First-principles data

When the (10-10) surface of ordered Hf₀.₅Zr₀.₅C in #166 (4.7 Å thick film) is calculated with GGA-PBEsol, the γ_surf is 4.24 J/m2.